Computed values

| formula | space group | case | method | WF [eV] |
|---|---|---|---|---|
| MoRh₂(001) | Cmcm | - | r²SCAN | 4.81 |
| Sr3Bi2O | Pbam | (110) surface | r²SCAN | 3.66 |
| LiCuIn4 | I4/mcm | (103) surface | r²SCAN | 3.85 |
| HfZr₂(303̄1) | P6/mmm | - | r²SCAN | 3.28 |
| SmZrPt₆(112) | P4/mmm | - | r²SCAN | 4.65 |
| Hf₄AlN₂(130) | Cmcm | - | r²SCAN | 3.77 |
| Sr₆Ga₅N(101̄4) | R3̄c | - | r²SCAN | 2.71 |
| Zr₆As₂O(201̄) | C2/m | - | GGA-PBEsol | 3.52 |
| Sc₃GeC(110) | Pm3̄m | - | r²SCAN | 2.51 |
| BiNi₂Te₂(0001) | P6₃/mmc | NM calculation | r2SCAN+rVV10 | 4.92 |
| ErPt2Si | Pnma | (211) surface | r²SCAN | 4.27 |
| LaCuSb2 | P4/nmm | (112) surface | r²SCAN | 4.11 |